Relaxed structures from a DFT study of Ar at the (10-12)[1-210] symmetric tilt grain boundary in hcp Ru

They can include metastable forms and reference structures, such as a clean host or a free molecule. Learned potentials proposed many of the starting structures, and made any amorphous part.

A periodic cell (1 Ar and 127 Ru atoms), relaxed in r2SCAN with the first 24 atoms held:
128
Lattice="5.4082 6.3328 0 -5.4082 6.3328 0 0 0 25.3881" pbc="T T T"
Ru 0 1.257 0
Ru -2.704 3.847 0
Ru 0 3.847 0
Ru 2.704 3.847 0
Ru -2.704 7.59 0
Ru 0 7.59 0
Ru 2.704 7.59 0
Ru 0 10.18 0
Ru -4.056 5.699 1.309
Ru -1.352 5.699 1.309
Ru 1.352 5.699 1.309
Ru 4.056 5.699 1.309
Ru -1.352 2.967 1.952
Ru 1.352 2.968 1.952
Ru -1.352 9.3 1.952
Ru 1.352 9.3 1.952
Ru -1.352 2.967 23.436
Ru 1.352 2.968 23.436
Ru -1.352 9.3 23.436
Ru 1.352 9.3 23.436
Ru -4.056 5.699 24.079
Ru -1.352 5.699 24.079
Ru 1.352 5.699 24.079
Ru 4.056 5.699 24.079
Ru 0.001 0.972 2.909
Ru -2.704 7.301 2.915
Ru 0 7.304 2.909
Ru 2.704 7.306 2.905
Ru -2.704 4.725 3.434
Ru 0.001 4.724 3.434
Ru 2.705 4.723 3.431
Ru 0.001 11.057 3.434
Ru -1.354 2.737 4.515
Ru 1.351 2.732 4.521
Ru -1.351 9.065 4.521
Ru 1.353 9.07 4.515
Ru -4.056 6.479 5.006
Ru -1.351 6.479 5.006
Ru 1.351 6.476 5.003
Ru 4.058 6.476 5.003
Ru 2.704 4.464 6.047
Ru -2.703 4.457 6.063
Ru -0.004 4.464 6.053
Ru 0.006 10.797 6.052
Ru -0.001 1.857 6.602
Ru -2.703 8.193 6.596
Ru 0.003 8.19 6.602
Ru 2.705 8.195 6.599
Ru -1.35 6.177 7.649
Ru 1.346 6.188 7.628
Ru 4.064 6.189 7.628
Ru -4.056 6.178 7.65
Ru -1.35 3.596 8.143
Ru 1.354 3.595 8.117
Ru -1.351 9.927 8.116
Ru 1.354 9.93 8.143
Ru 0.016 1.597 9.22
Ru -2.702 7.928 9.218
Ru -0.012 7.93 9.219
Ru 2.705 7.92 9.216
Ru 2.706 5.36 9.672
Ru -2.702 5.348 9.763
Ru 0.02 5.351 9.771
Ru -0.016 11.684 9.771
Ru 1.331 3.299 10.668
Ru -1.347 3.365 10.733
Ru -1.329 9.632 10.667
Ru 1.349 9.698 10.732
Ru 1.321 7.085 11.268
Ru 4.09 7.085 11.267
Ru -4.054 6.963 11.374
Ru -1.349 6.964 11.373
Ru 0.024 2.502 12.694
Ar 2.715 5.015 12.695
Ru -2.699 5.115 12.693
Ru -0.085 5.068 12.691
Ru -2.703 8.84 12.695
Ru -0.019 8.834 12.694
Ru 2.707 8.815 12.694
Ru 0.096 11.4 12.692
Ru -4.054 6.961 14.013
Ru -1.349 6.962 14.014
Ru 1.321 7.082 14.118
Ru 4.091 7.084 14.12
Ru 1.331 3.3 14.72
Ru -1.346 3.365 14.655
Ru -1.328 9.632 14.721
Ru 1.35 9.697 14.655
Ru -2.702 5.348 15.627
Ru 0.019 5.351 15.619
Ru -0.016 11.684 15.619
Ru 2.706 5.359 15.717
Ru 0.015 1.597 16.168
Ru -2.702 7.928 16.169
Ru -0.011 7.931 16.167
Ru 2.705 7.921 16.17
Ru -1.351 3.596 17.246
Ru 1.353 9.93 17.245
Ru 1.354 3.595 17.271
Ru -1.351 9.927 17.272
Ru -4.056 6.179 17.738
Ru -1.35 6.179 17.738
Ru 1.347 6.189 17.759
Ru 4.064 6.19 17.76
Ru 0 1.857 18.787
Ru -2.703 8.192 18.792
Ru 0.003 8.19 18.787
Ru 2.705 8.195 18.789
Ru -2.703 4.457 19.324
Ru -0.004 4.464 19.334
Ru 2.705 4.464 19.34
Ru 0.006 10.797 19.335
Ru -4.056 6.478 20.381
Ru -1.351 6.478 20.381
Ru 1.352 6.475 20.385
Ru 4.057 6.474 20.385
Ru -1.353 2.737 20.873
Ru 1.351 2.732 20.867
Ru -1.35 9.065 20.867
Ru 1.355 9.07 20.873
Ru -2.703 4.725 21.954
Ru 0.001 4.723 21.954
Ru 2.705 4.723 21.958
Ru 0.001 11.056 21.954
Ru 0 0.972 22.477
Ru -2.704 7.301 22.472
Ru 0 7.304 22.477
Ru 2.704 7.306 22.481

A periodic cell (1 Ar and 127 Ru atoms), relaxed in r2SCAN with the first 24 atoms held:
128
Lattice="5.4082 6.3328 0 -5.4082 6.3328 0 0 0 25.3881" pbc="T T T"
Ru 0 1.257 0
Ru -2.704 3.847 0
Ru 0 3.847 0
Ru 2.704 3.847 0
Ru -2.704 7.59 0
Ru 0 7.59 0
Ru 2.704 7.59 0
Ru 0 10.18 0
Ru -4.056 5.699 1.309
Ru -1.352 5.699 1.309
Ru 1.352 5.699 1.309
Ru 4.056 5.699 1.309
Ru -1.352 2.967 1.952
Ru 1.352 2.968 1.952
Ru -1.352 9.3 1.952
Ru 1.352 9.3 1.952
Ru -1.352 2.967 23.436
Ru 1.352 2.968 23.436
Ru -1.352 9.3 23.436
Ru 1.352 9.3 23.436
Ru -4.056 5.699 24.079
Ru -1.352 5.699 24.079
Ru 1.352 5.699 24.079
Ru 4.056 5.699 24.079
Ru 0 0.975 2.908
Ru -2.704 7.307 2.916
Ru 0 7.307 2.916
Ru 2.705 7.308 2.909
Ru -2.703 4.728 3.435
Ru 0 4.729 3.435
Ru 2.703 4.726 3.435
Ru 0.002 11.058 3.435
Ru -1.352 2.732 4.529
Ru 1.348 2.735 4.523
Ru -1.352 9.062 4.522
Ru 1.355 9.068 4.524
Ru -4.056 6.471 5.02
Ru -1.351 6.472 5.012
Ru 1.353 6.471 5.019
Ru 4.057 6.48 5.01
Ru -2.706 4.462 6.063
Ru 0.002 4.461 6.062
Ru 2.701 4.47 6.052
Ru 0.003 10.802 6.051
Ru -0.001 1.866 6.608
Ru -2.701 8.201 6.602
Ru -0.001 8.201 6.602
Ru 2.707 8.199 6.608
Ru 4.057 6.173 7.64
Ru -4.035 6.199 7.664
Ru -1.351 6.186 7.66
Ru 1.332 6.199 7.664
Ru -1.35 9.947 8.096
Ru -1.35 3.591 8.152
Ru 1.371 3.583 8.157
Ru 1.337 9.916 8.157
Ru 0 1.602 9.246
Ru -2.729 7.893 9.22
Ru 0.029 7.894 9.221
Ru 2.708 7.934 9.246
Ru 2.676 5.391 9.681
Ru 0.031 11.725 9.681
Ru -2.692 5.352 9.763
Ru -0.009 5.352 9.763
Ru 1.254 3.353 10.726
Ru 1.452 9.685 10.727
Ru -1.351 3.358 10.754
Ar -1.35 9.914 10.942
Ru -4.059 6.907 11.4
Ru -1.349 6.851 11.43
Ru 1.362 6.908 11.399
Ru 4.059 6.902 11.414
Ru 0.006 2.457 12.704
Ru -2.752 8.789 12.678
Ru 0.055 8.789 12.679
Ru 2.705 8.79 12.704
Ru -2.707 5.043 12.754
Ru 0.012 5.043 12.754
Ru 2.671 5.119 12.941
Ru 0.041 11.451 12.94
Ru -4.027 7.005 14.028
Ru -1.349 6.97 14.027
Ru 1.329 7.006 14.029
Ru 4.059 7.003 14.062
Ru -1.35 9.665 14.63
Ru -1.35 3.343 14.66
Ru 1.352 3.341 14.668
Ru 1.358 9.674 14.669
Ru -2.702 5.342 15.632
Ru 0.002 5.342 15.632
Ru 2.707 5.335 15.64
Ru 0.001 11.668 15.639
Ru 0.004 1.595 16.177
Ru -2.698 7.927 16.161
Ru -0.001 7.927 16.161
Ru 2.705 7.928 16.177
Ru -1.351 3.592 17.237
Ru 1.354 3.593 17.241
Ru -1.35 9.928 17.228
Ru 1.353 9.926 17.241
Ru -4.052 6.183 17.737
Ru -1.35 6.181 17.732
Ru 1.351 6.182 17.737
Ru 4.058 6.184 17.738
Ru 0.003 1.861 18.791
Ru -2.7 8.197 18.788
Ru 0 8.197 18.788
Ru 2.705 8.194 18.791
Ru -2.702 4.462 19.325
Ru 0.001 4.462 19.325
Ru 2.706 4.461 19.323
Ru 0 10.794 19.323
Ru -4.054 6.472 20.371
Ru -1.351 6.474 20.372
Ru 1.352 6.472 20.372
Ru 4.057 6.473 20.373
Ru -1.351 2.731 20.865
Ru 1.354 2.732 20.865
Ru -1.351 9.065 20.864
Ru 1.352 9.065 20.865
Ru -2.703 4.722 21.95
Ru 0.001 4.721 21.95
Ru 2.705 4.725 21.951
Ru 0.001 11.057 21.95
Ru 0.001 0.972 22.474
Ru -2.703 7.305 22.475
Ru 0 7.305 22.475
Ru 2.704 7.305 22.474

A periodic cell (1 Ar and 127 Ru atoms), relaxed in r2SCAN with the first 24 atoms held:
128
Lattice="5.4082 6.3328 0 -5.4082 6.3328 0 0 0 25.3881" pbc="T T T"
Ru 0 1.257 0
Ru -2.704 3.847 0
Ru 0 3.847 0
Ru 2.704 3.847 0
Ru -2.704 7.59 0
Ru 0 7.59 0
Ru 2.704 7.59 0
Ru 0 10.18 0
Ru -4.056 5.699 1.309
Ru -1.352 5.699 1.309
Ru 1.352 5.699 1.309
Ru 4.056 5.699 1.309
Ru -1.352 2.967 1.952
Ru 1.352 2.968 1.952
Ru -1.352 9.3 1.952
Ru 1.352 9.3 1.952
Ru -1.352 2.967 23.436
Ru 1.352 2.968 23.436
Ru -1.352 9.3 23.436
Ru 1.352 9.3 23.436
Ru -4.056 5.699 24.079
Ru -1.352 5.699 24.079
Ru 1.352 5.699 24.079
Ru 4.056 5.699 24.079
Ru -0.001 0.979 2.908
Ru -2.704 7.311 2.908
Ru 0 7.311 2.908
Ru 2.705 7.311 2.909
Ru -2.703 4.733 3.433
Ru 0 4.734 3.433
Ru 2.706 4.734 3.433
Ru 0 11.067 3.433
Ru -1.352 2.742 4.523
Ru 1.35 2.746 4.521
Ru -1.352 9.075 4.525
Ru 1.353 9.079 4.522
Ru -4.058 6.49 5.004
Ru -1.352 6.49 5.011
Ru 1.355 6.49 5.004
Ru 4.057 6.483 5.018
Ru -2.701 4.483 6.056
Ru -0.002 4.482 6.056
Ru 2.704 4.473 6.06
Ru 0.002 10.806 6.06
Ru 0.002 1.879 6.604
Ru -2.703 8.206 6.596
Ru 0.001 8.207 6.597
Ru 2.706 8.213 6.605
Ru -4.067 6.209 7.625
Ru -1.351 6.216 7.649
Ru 1.365 6.209 7.624
Ru 4.058 6.203 7.654
Ru -1.35 3.606 8.144
Ru 1.341 3.63 8.17
Ru -1.35 9.943 8.161
Ru 1.367 9.963 8.17
Ru -0.006 1.621 9.249
Ru -2.725 8 9.205
Ru 0.025 8 9.206
Ru 2.713 7.955 9.248
Ru -2.768 5.336 9.666
Ru 0.067 5.338 9.667
Ru 2.686 5.37 9.731
Ru 0.023 11.703 9.732
Ru -1.35 3.382 10.738
Ru -1.35 9.753 10.742
Ru 1.358 3.35 10.758
Ru 1.348 9.68 10.757
Ar -1.349 6.577 11.351
Ru -4.154 6.934 11.396
Ru 1.456 6.934 11.396
Ru 4.058 6.895 11.411
Ru -0.015 2.43 12.695
Ru 2.715 5.044 12.741
Ru -2.699 8.777 12.688
Ru 0.001 8.777 12.689
Ru 2.725 8.763 12.695
Ru -0.002 11.378 12.74
Ru -2.766 4.943 12.963
Ru 0.071 4.942 12.964
Ru 4.059 6.94 14.042
Ru -4.044 6.959 14.029
Ru 1.346 6.959 14.03
Ru -1.349 7.016 14.148
Ru 1.349 3.328 14.643
Ru 1.36 9.662 14.642
Ru -1.349 3.315 14.671
Ru -1.35 9.631 14.66
Ru -2.708 5.316 15.65
Ru 0.008 5.315 15.65
Ru 2.707 5.32 15.631
Ru 0.002 11.653 15.632
Ru 0.009 1.564 16.166
Ru -2.701 7.907 16.187
Ru 0.001 7.907 16.187
Ru 2.7 7.897 16.165
Ru -1.351 3.564 17.244
Ru 1.352 3.565 17.23
Ru -1.35 9.909 17.245
Ru 1.354 9.898 17.23
Ru -4.061 6.162 17.741
Ru -1.351 6.16 17.748
Ru 1.36 6.163 17.741
Ru 4.058 6.161 17.728
Ru 0.001 1.847 18.789
Ru -2.706 8.176 18.795
Ru 0.004 8.176 18.796
Ru 2.706 8.18 18.789
Ru -2.703 4.448 19.324
Ru 0.001 4.448 19.325
Ru 2.706 4.446 19.327
Ru 0 10.779 19.327
Ru -4.054 6.46 20.375
Ru -1.351 6.461 20.378
Ru 1.352 6.46 20.375
Ru 4.057 6.465 20.376
Ru -1.351 2.72 20.863
Ru 1.353 2.722 20.865
Ru -1.351 9.057 20.868
Ru 1.352 9.055 20.866
Ru 0 11.049 21.95
Ru -2.704 4.718 21.951
Ru 0.001 4.717 21.951
Ru 2.705 4.716 21.95
Ru 0 0.969 22.475
Ru -2.704 7.301 22.475
Ru 0 7.301 22.476
Ru 2.705 7.302 22.476

A periodic cell (1 Ar and 127 Ru atoms), relaxed in r2SCAN with the first 24 atoms held:
128
Lattice="5.4082 6.3328 0 -5.4082 6.3328 0 0 0 25.3881" pbc="T T T"
Ru 0 1.257 0
Ru -2.704 3.847 0
Ru 0 3.847 0
Ru 2.704 3.847 0
Ru -2.704 7.59 0
Ru 0 7.59 0
Ru 2.704 7.59 0
Ru 0 10.18 0
Ru -4.056 5.699 1.309
Ru -1.352 5.699 1.309
Ru 1.352 5.699 1.309
Ru 4.056 5.699 1.309
Ru -1.352 2.967 1.952
Ru 1.352 2.968 1.952
Ru -1.352 9.3 1.952
Ru 1.352 9.3 1.952
Ru -1.352 2.967 23.436
Ru 1.352 2.968 23.436
Ru -1.352 9.3 23.436
Ru 1.352 9.3 23.436
Ru -4.056 5.699 24.079
Ru -1.352 5.699 24.079
Ru 1.352 5.699 24.079
Ru 4.056 5.699 24.079
Ru 0.001 0.97 2.913
Ru -2.704 7.304 2.91
Ru 0 7.303 2.912
Ru 2.704 7.296 2.926
Ru -0.002 4.722 3.435
Ru 2.704 4.717 3.443
Ru 0.003 11.055 3.436
Ru -2.704 4.712 3.45
Ru -1.352 2.726 4.523
Ru 1.352 2.733 4.52
Ru -1.352 9.065 4.519
Ru 1.352 9.059 4.522
Ru -4.057 6.475 5.007
Ru -1.35 6.475 5.006
Ru 1.35 6.468 5.01
Ru 4.059 6.468 5.01
Ru -2.703 4.459 6.063
Ru -0.006 4.455 6.062
Ru 2.705 4.464 6.085
Ru 0.007 10.788 6.062
Ru 0.004 1.87 6.617
Ru -2.703 8.196 6.606
Ru -0.003 8.202 6.616
Ru 2.705 8.169 6.619
Ru -4.049 6.184 7.65
Ru -1.358 6.182 7.649
Ru 1.343 6.196 7.61
Ru 4.068 6.195 7.611
Ru 1.318 3.544 8.114
Ru -1.315 9.877 8.114
Ru -1.344 3.599 8.152
Ru 1.348 9.931 8.151
Ru -2.702 7.948 9.239
Ru 2.707 7.967 9.203
Ru -0.019 1.557 9.253
Ru 0.023 7.891 9.252
Ru -2.703 5.343 9.773
Ru -0.095 5.345 9.755
Ru 0.097 11.677 9.756
Ar 2.706 5.261 10.137
Ru 1.287 3.291 10.731
Ru -1.284 9.62 10.733
Ru 1.364 9.681 10.749
Ru -1.361 3.349 10.751
Ru -4.055 6.96 11.401
Ru -1.347 6.962 11.399
Ru 1.3 7.041 11.43
Ru 4.113 7.043 11.43
Ru -0.01 2.478 12.707
Ru -2.7 5.083 12.713
Ru 0.026 5.073 12.698
Ru -2.703 8.819 12.691
Ru 0.019 8.811 12.708
Ru 2.706 8.824 12.715
Ru -0.019 11.406 12.7
Ru 2.708 5.058 13.04
Ru -4.052 6.963 14.023
Ru -1.352 6.964 14.023
Ru 1.34 6.995 14.067
Ru 4.072 6.997 14.068
Ru -1.346 3.359 14.675
Ru 1.362 3.355 14.673
Ru -1.358 9.685 14.673
Ru 1.35 9.692 14.676
Ru 2.705 5.349 15.645
Ru -2.702 5.355 15.626
Ru -0.001 5.353 15.642
Ru 0.005 11.686 15.641
Ru 0 1.597 16.169
Ru -2.702 7.93 16.158
Ru 0.003 7.928 16.168
Ru 2.706 7.948 16.174
Ru 1.352 3.594 17.246
Ru -1.35 9.926 17.247
Ru -1.349 3.598 17.25
Ru 1.352 9.93 17.25
Ru -4.053 6.186 17.735
Ru -1.353 6.186 17.735
Ru 1.35 6.184 17.743
Ru 4.06 6.184 17.742
Ru 0.003 1.866 18.792
Ru -2.703 8.199 18.785
Ru 0 8.199 18.793
Ru 2.705 8.194 18.788
Ru -2.704 4.466 19.33
Ru 0.001 4.462 19.326
Ru 2.705 4.467 19.328
Ru 0 10.795 19.326
Ru -4.056 6.476 20.375
Ru -1.352 6.476 20.375
Ru 1.352 6.476 20.377
Ru 4.057 6.476 20.377
Ru -1.352 2.734 20.867
Ru 1.353 2.734 20.867
Ru -1.352 9.067 20.867
Ru 1.353 9.067 20.867
Ru -2.703 4.724 21.951
Ru 0 4.726 21.953
Ru 2.705 4.726 21.952
Ru 0 11.059 21.953
Ru 0.002 0.973 22.475
Ru -2.704 7.306 22.476
Ru -0.001 7.306 22.475
Ru 2.704 7.306 22.477

A periodic cell (1 Ar and 127 Ru atoms), relaxed in r2SCAN with the first 24 atoms held:
128
Lattice="5.4082 6.3328 0 -5.4082 6.3328 0 0 0 25.3881" pbc="T T T"
Ru 0 1.257 0
Ru -2.704 3.847 0
Ru 0 3.847 0
Ru 2.704 3.847 0
Ru -2.704 7.59 0
Ru 0 7.59 0
Ru 2.704 7.59 0
Ru 0 10.18 0
Ru -4.056 5.699 1.309
Ru -1.352 5.699 1.309
Ru 1.352 5.699 1.309
Ru 4.056 5.699 1.309
Ru -1.352 2.967 1.952
Ru 1.352 2.968 1.952
Ru -1.352 9.3 1.952
Ru 1.352 9.3 1.952
Ru -1.352 2.967 23.436
Ru 1.352 2.968 23.436
Ru -1.352 9.3 23.436
Ru 1.352 9.3 23.436
Ru -4.056 5.699 24.079
Ru -1.352 5.699 24.079
Ru 1.352 5.699 24.079
Ru 4.056 5.699 24.079
Ru -0.004 1.002 2.886
Ru -2.705 7.335 2.881
Ru 0.005 7.335 2.886
Ru 2.705 7.331 2.898
Ru -2.703 4.761 3.441
Ru 0 4.761 3.448
Ru 2.705 4.766 3.448
Ru 0.001 11.094 3.447
Ru -1.35 2.784 4.543
Ru 1.346 2.797 4.525
Ru -1.346 9.129 4.525
Ru 1.35 9.117 4.543
Ru -4.056 6.545 4.954
Ru -1.349 6.545 4.953
Ru 1.354 6.545 4.978
Ru 4.058 6.545 4.978
Ru -2.703 4.566 6.06
Ru -0.009 4.565 6.069
Ru 2.705 4.563 6.071
Ru 0.011 10.897 6.069
Ru -2.703 8.332 6.566
Ru 0.022 2.011 6.672
Ru -0.019 8.345 6.672
Ru 2.706 8.336 6.663
Ru -4.069 6.285 7.508
Ru -1.339 6.284 7.507
Ru 1.346 6.36 7.569
Ru 4.062 6.36 7.569
Ru -1.35 3.698 8.225
Ru 1.323 3.795 8.154
Ru 1.354 10.03 8.225
Ru -1.319 10.128 8.153
Ar -2.699 8.12 9.53
Ru -0.084 1.859 9.581
Ru -2.703 5.623 9.571
Ru -0.022 5.626 9.566
Ru 2.707 5.605 9.564
Ru 0.092 8.192 9.581
Ru 2.709 8.234 9.591
Ru 0.026 11.958 9.566
Ru -1.35 3.782 10.86
Ru 1.355 10.114 10.859
Ru 1.318 3.93 10.994
Ru -1.316 10.263 10.996
Ru 1.351 6.574 11.504
Ru 4.061 6.574 11.503
Ru -4.084 6.524 11.57
Ru -1.322 6.525 11.571
Ru 0.015 2.243 12.501
Ru -0.011 8.575 12.499
Ru 2.707 8.574 12.508
Ru -2.702 8.596 12.589
Ru -2.702 4.848 13.037
Ru 2.706 4.832 13.04
Ru -0.013 4.851 13.035
Ru 0.02 11.182 13.035
Ru -4.052 6.857 14.127
Ru -1.352 6.856 14.127
Ru 1.354 6.858 14.101
Ru 4.058 6.857 14.101
Ru -1.351 3.122 14.606
Ru 1.347 3.133 14.626
Ru -1.344 9.466 14.626
Ru 1.354 9.455 14.605
Ru -2.703 5.156 15.662
Ru 0.003 5.154 15.657
Ru 2.705 5.158 15.661
Ru 0 11.487 15.657
Ru -0.004 1.435 16.184
Ru -2.702 7.768 16.19
Ru 0.008 7.768 16.184
Ru 2.706 7.76 16.174
Ru -1.351 3.465 17.236
Ru 1.352 3.462 17.239
Ru -1.35 9.795 17.239
Ru 1.353 9.798 17.236
Ru -4.055 6.063 17.75
Ru -1.351 6.063 17.75
Ru 1.354 6.069 17.758
Ru 4.056 6.07 17.758
Ru 0 1.758 18.802
Ru -2.703 8.091 18.805
Ru 0.001 8.09 18.802
Ru 2.705 8.092 18.801
Ru -2.703 4.363 19.317
Ru 0.001 4.366 19.321
Ru 2.705 4.369 19.326
Ru 0.001 10.699 19.321
Ru -4.056 6.402 20.38
Ru -1.353 6.402 20.38
Ru 1.351 6.4 20.379
Ru 4.057 6.4 20.379
Ru -1.353 2.669 20.87
Ru 1.352 2.67 20.87
Ru -1.351 9.003 20.87
Ru 1.353 9.002 20.87
Ru -2.704 4.676 21.944
Ru -0.001 4.675 21.945
Ru 2.704 4.676 21.945
Ru 0 11.008 21.945
Ru 0 0.944 22.476
Ru -2.704 7.278 22.476
Ru 0 7.277 22.476
Ru 2.704 7.277 22.475

A periodic cell (1 Ar and 127 Ru atoms), relaxed in r2SCAN with the first 24 atoms held:
128
Lattice="5.4082 6.3328 0 -5.4082 6.3328 0 0 0 25.3881" pbc="T T T"
Ru 0 1.257 0
Ru -2.704 3.847 0
Ru 0 3.847 0
Ru 2.704 3.847 0
Ru -2.704 7.59 0
Ru 0 7.59 0
Ru 2.704 7.59 0
Ru 0 10.18 0
Ru -4.056 5.699 1.309
Ru -1.352 5.699 1.309
Ru 1.352 5.699 1.309
Ru 4.056 5.699 1.309
Ru -1.352 2.967 1.952
Ru 1.352 2.968 1.952
Ru -1.352 9.3 1.952
Ru 1.352 9.3 1.952
Ru -1.352 2.967 23.436
Ru 1.352 2.968 23.436
Ru -1.352 9.3 23.436
Ru 1.352 9.3 23.436
Ru -4.056 5.699 24.079
Ru -1.352 5.699 24.079
Ru 1.352 5.699 24.079
Ru 4.056 5.699 24.079
Ru 0 0.972 2.917
Ru -2.704 7.304 2.916
Ru 0.001 7.304 2.918
Ru 2.704 7.304 2.917
Ru -2.704 4.723 3.442
Ru 0.001 4.723 3.443
Ru 2.705 4.724 3.445
Ru 0 11.056 3.443
Ru -1.352 2.733 4.526
Ru 1.355 2.732 4.53
Ru -1.355 9.065 4.53
Ru 1.351 9.065 4.526
Ru -4.056 6.476 5.019
Ru -1.351 6.476 5.019
Ru 1.354 6.477 5.019
Ru 4.056 6.477 5.019
Ru -2.703 4.467 6.067
Ru 0.001 4.464 6.07
Ru 2.706 4.455 6.08
Ru 0.001 10.797 6.07
Ru 0 1.862 6.61
Ru -2.703 8.192 6.62
Ru 0.002 8.195 6.611
Ru 2.705 8.194 6.613
Ru -4.058 6.184 7.659
Ru -1.348 6.184 7.658
Ru 1.353 6.178 7.668
Ru 4.057 6.178 7.668
Ru -1.351 3.593 8.146
Ru 1.355 9.925 8.146
Ru 1.351 3.594 8.16
Ru -1.348 9.927 8.16
Ru 0.004 1.596 9.24
Ru -0.001 7.928 9.24
Ru 2.706 7.932 9.227
Ru -2.702 7.947 9.284
Ru 2.706 5.339 9.778
Ru -2.702 5.368 9.768
Ru -0.003 5.361 9.775
Ru 0.005 11.695 9.775
Ru 1.31 3.342 10.716
Ru -1.362 3.366 10.721
Ru -1.307 9.673 10.717
Ru 1.364 9.7 10.721
Ru -4.091 6.934 11.363
Ru -1.313 6.934 11.364
Ru 1.351 6.985 11.368
Ru 4.062 6.984 11.369
Ru -0.119 2.484 12.695
Ru -2.701 5.117 12.689
Ru 0.03 5.056 12.693
Ru 2.708 5.231 12.695
Ru 0.126 8.816 12.695
Ru 2.706 8.839 12.694
Ar -2.703 9.097 12.692
Ru -0.022 11.389 12.693
Ru -4.09 6.931 14.023
Ru -1.314 6.931 14.023
Ru 1.351 6.982 14.018
Ru 4.062 6.983 14.019
Ru 1.313 3.341 14.672
Ru -1.362 3.366 14.668
Ru -1.308 9.674 14.671
Ru 1.365 9.699 14.668
Ru 2.707 5.339 15.611
Ru -2.702 5.368 15.622
Ru -0.002 5.361 15.613
Ru 0.005 11.693 15.613
Ru 0.004 1.597 16.147
Ru -2.703 7.945 16.103
Ru 0 7.929 16.146
Ru 2.706 7.932 16.16
Ru -1.352 3.592 17.243
Ru 1.351 3.594 17.227
Ru -1.348 9.926 17.227
Ru 1.354 9.925 17.242
Ru -4.057 6.185 17.73
Ru -1.348 6.185 17.729
Ru 1.353 6.179 17.72
Ru 4.057 6.179 17.721
Ru 0.001 1.861 18.778
Ru -2.703 8.191 18.768
Ru 0.003 8.195 18.779
Ru 2.706 8.194 18.775
Ru -2.703 4.467 19.32
Ru 0.002 4.464 19.317
Ru 2.705 4.455 19.307
Ru 0 10.797 19.316
Ru -4.056 6.474 20.369
Ru -1.351 6.475 20.368
Ru 1.354 6.476 20.369
Ru 4.056 6.476 20.369
Ru -1.351 2.732 20.862
Ru 1.355 2.732 20.858
Ru -1.353 9.064 20.858
Ru 1.353 9.065 20.862
Ru -2.703 4.722 21.946
Ru 0.002 4.722 21.945
Ru 2.705 4.723 21.945
Ru 0 11.055 21.946
Ru -0.001 0.971 22.47
Ru -2.704 7.303 22.47
Ru 0.001 7.304 22.47
Ru 2.704 7.304 22.47

A periodic cell (1 Ar and 128 Ru atoms), relaxed in r2SCAN with the first 24 atoms held:
129
Lattice="5.4082 6.3328 0 -5.4082 6.3328 0 0 0 25.3881" pbc="T T T"
Ru 0 1.257 0
Ru -2.704 3.847 0
Ru 0 3.847 0
Ru 2.704 3.847 0
Ru -2.704 7.59 0
Ru 0 7.59 0
Ru 2.704 7.59 0
Ru 0 10.18 0
Ru -4.056 5.699 1.309
Ru -1.352 5.699 1.309
Ru 1.352 5.699 1.309
Ru 4.056 5.699 1.309
Ru -1.352 2.967 1.952
Ru 1.352 2.968 1.952
Ru -1.352 9.3 1.952
Ru 1.352 9.3 1.952
Ru -1.352 2.967 23.436
Ru 1.352 2.968 23.436
Ru -1.352 9.3 23.436
Ru 1.352 9.3 23.436
Ru -4.056 5.699 24.079
Ru -1.352 5.699 24.079
Ru 1.352 5.699 24.079
Ru 4.056 5.699 24.079
Ru 0.001 0.973 2.896
Ru -2.704 7.306 2.897
Ru 0 7.31 2.887
Ru 2.704 7.31 2.888
Ru -2.704 4.728 3.421
Ru 0.002 4.726 3.417
Ru 2.704 4.726 3.417
Ru 0.001 11.061 3.422
Ru -1.352 2.734 4.504
Ru 1.352 2.73 4.506
Ru -1.352 9.067 4.503
Ru 1.352 9.072 4.498
Ru -4.056 6.479 4.988
Ru -1.353 6.474 4.98
Ru 1.352 6.478 4.974
Ru 4.058 6.474 4.98
Ru -2.704 4.461 6.035
Ru -0.004 4.464 6.016
Ru 2.71 4.464 6.015
Ru 0.003 10.793 6.035
Ru -0.003 1.855 6.568
Ru -2.699 8.188 6.568
Ru 0.004 8.2 6.567
Ru 2.702 8.2 6.566
Ru -4.055 6.174 7.632
Ru -1.359 6.188 7.583
Ru 1.353 6.198 7.574
Ru 4.064 6.188 7.583
Ru -1.344 3.599 8.115
Ru 1.354 3.591 8.064
Ru -1.356 9.931 8.114
Ru 1.354 9.932 8.131
Ru -0.014 1.567 9.183
Ru -2.685 7.9 9.183
Ru -0.033 7.949 9.178
Ru 2.741 7.949 9.177
Ru -0.041 5.368 9.572
Ru 2.749 5.369 9.573
Ru -2.674 5.35 9.735
Ru -0.025 11.683 9.734
Ru 1.354 3.116 10.565
Ru -1.355 3.339 10.705
Ru -1.347 9.673 10.705
Ru 1.353 9.77 10.753
Ru 1.355 7.272 11.203
Ru -4.054 6.932 11.368
Ru -1.305 6.923 11.403
Ru 4.016 6.923 11.404
Ar 1.356 5.034 11.714
Ru -0.033 2.471 12.697
Ru -2.73 5.104 12.68
Ru -2.666 8.804 12.697
Ru -0.015 8.843 12.707
Ru 2.724 8.843 12.707
Ru 0.034 11.435 12.679
Ru -0.246 5.038 13.242
Ru 2.958 5.039 13.242
Ru -4.054 6.968 14.024
Ru 1.354 7.043 14.112
Ru -1.406 7.073 14.117
Ru 4.114 7.074 14.118
Ru 1.354 3.346 14.684
Ru 1.354 9.674 14.691
Ru -1.345 3.314 14.752
Ru -1.355 9.646 14.752
Ru -0.006 5.338 15.745
Ru 2.714 5.339 15.745
Ru -2.714 5.352 15.678
Ru 0.014 11.684 15.677
Ru 0.008 1.589 16.211
Ru -2.708 7.922 16.212
Ru 0.013 7.917 16.218
Ru 2.693 7.916 16.218
Ru -1.354 3.586 17.298
Ru 1.353 3.599 17.277
Ru -1.348 9.919 17.298
Ru 1.353 9.929 17.28
Ru -4.055 6.175 17.771
Ru -1.36 6.184 17.782
Ru 1.354 6.189 17.811
Ru 4.067 6.185 17.782
Ru 0.006 1.862 18.824
Ru -2.707 8.195 18.823
Ru 0 8.194 18.828
Ru 2.707 8.194 18.828
Ru -2.707 4.461 19.358
Ru 0.004 4.465 19.361
Ru 2.701 4.465 19.361
Ru 0.004 10.794 19.358
Ru -4.056 6.476 20.402
Ru -1.353 6.475 20.404
Ru 1.352 6.473 20.412
Ru 4.058 6.475 20.403
Ru -1.35 2.735 20.886
Ru 1.353 2.733 20.884
Ru -1.352 9.067 20.886
Ru 1.353 9.066 20.888
Ru -2.703 4.724 21.964
Ru 0 4.728 21.968
Ru 2.706 4.727 21.968
Ru 0.001 11.056 21.964
Ru 0.001 0.975 22.494
Ru -2.704 7.308 22.494
Ru -0.002 7.308 22.495
Ru 2.706 7.308 22.495
